- CaRu2GeAs (100) surface [#107], 6.3 Å thick film: vdW-DF3-opt2 (remark: doubtful: it includes the strain energy of another functional's geometry) surface energy γ 1.80 J m⁻²
- ZrMoSi [Pnma], (100) surface, 13.9 Å film: HISS (remark: doubtful: it includes the strain energy of another functional's geometry) surface energy γ 3.31 J m⁻²
- InGa3AlP5 (indium gallium aluminum phosphide) [#8], (010) surface, 3.9 Å thick film: PET-OMat-S (machine-learned potential) surface energy γ 0.57 J m⁻²
- Sc-Hf-Cu compound Sc3HfCu2 [#99], (110) surface, 9.0 Å thick film: HSE06 (remark: doubtful: it includes the strain energy of another functional's geometry) surface energy γ 1.30 J m⁻²
- InTaO4 [Cmmm], (100) surface, 16.9 Å film: HISS (remark: doubtful: it includes the strain energy of another functional's geometry) surface energy γ 2.47 J m⁻²
- Y-Ni-Cu compound Y2Ni3Cu [#194], (10-10) surface, 13.2 Å thick film: LDA (remark: doubtful: it includes the strain energy of another functional's geometry) surface energy γ 1.65 J m⁻²
- W-Rh-Pt compound WRhPt [#44], (010) surface, 9.7 Å thick film: HSE06 (remark: doubtful: it includes the strain energy of another functional's geometry) surface energy γ 3.47 J m⁻²
- hexagonal LaBr3 (0001) surface, 15.6 Å thick film: r2SCAN+D4 surface energy γ 0.40 J m⁻²
- Sc6GeSe2S3 (010) surface [#12], 11.2 Å thick film: r2SCAN surface energy γ 0.96 J m⁻²
- Ag-Al compound Ag5Al3 [#12], (100) surface, 9.2 Å thick film: HSE06 (remark: doubtful: it includes the strain energy of another functional's geometry) surface energy γ 0.81 J m⁻²
- RbCaCl3 (rubidium calcium chloride) [#127], (101) surface, 8.7 Å thick film: PET-MAD-S 1.6 (machine-learned potential) surface energy γ 0.36 J m⁻²
- KPdH (potassium palladium hydride) [#63], (100) surface, 10.9 Å thick film: HSE06 surface energy γ 0.30 J m⁻²
- W5Si3-type V5Si3 (101) surface, 8.4 Å thick film: HSEsol (remark: doubtful: it includes the strain energy of another functional's geometry) surface energy γ 2.63 J m⁻²
- Hf2TiVN4 (hafnium titanium vanadium nitride) [#166], (11-20) surface, 6.2 Å thick film: PBEsol surface energy γ 2.85 J m⁻²
- Co-Ni-Zn compound CoNi2Zn [#139], (100) surface, 3.5 Å thick film: r2SCAN+rVV10 surface energy γ 2.29 J m⁻²
- MgAu2Ga [P63/mmc], (10-10) surface, 7.6 Å film: r2SCAN surface energy γ 1.22 J m⁻²
- Ni-Au-In compound NiAuIn4 [#123], (101) surface, 7.3 Å thick film: r2SCAN surface energy γ 0.80 J m⁻²
- B2 ScZn (110) surface, 9.3 Å thick film: PBEsol surface energy γ 1.49 J m⁻²
- Co2GaGe2 (cobalt gallium germanide) [#164], (0001) surface, 14.1 Å thick film: LDA surface energy γ 1.36 J m⁻²
- AcHO2 [P21/m], (100) surface, 8.7 Å film: r2SCAN+D3(BJ)-ATM (remark: doubtful: it includes the strain energy of another functional's geometry) surface energy γ 0.64 J m⁻²
- Fe-Ir-Ni compound Fe2Ir5Ni2 [#12], (001) surface, 11.1 Å thick film: r2SCAN (remark: not the ground state) surface energy γ 2.73 J m⁻²
- Ti2TaNbC3 (titanium tantalum niobium carbide) [#160], (11-20) surface, 4.6 Å thick film: PBEsol surface energy γ 3.52 J m⁻²
- Ba-Ca-Pt compound BaCaPt [#129], (100) surface, 11.8 Å thick film: PBEsol surface energy γ 0.48 J m⁻²
- Ta2WMo [P4/mmm], (110) surface, 4.5 Å film: WC (remark: doubtful: it includes the strain energy of another functional's geometry) surface energy γ 3.23 J m⁻²